Simulation summary

BiK<sub>2</sub>IO<sub>6</sub> (#225); TASK; m<sub>h</sub>* (harmonic average over directions): 0.623 m_0
CdBeGeS₄ (I-4); HSE06 hybrid DFT; m<sub>h</sub>* (harmonic average over directions): 0.559 m_0
LaPbO2Br (I4mm); r2SCAN meta-GGA; frequency of the lowest Γ-point optical mode (negative values denote imaginary frequencies): 64.96 cm-1; mean electronic dielectric constant ε<sub>∞</sub>: 4.514; orientationally averaged refractive index in the long-wavelength limit: 2.125; extraordinary minus ordinary refractive index: -0.105
calcium rhodium silver nitride (Ca<sub>2</sub>RhAgN) (#123); r2SCAN meta-GGA; V/N: 19.2 Å³ per atom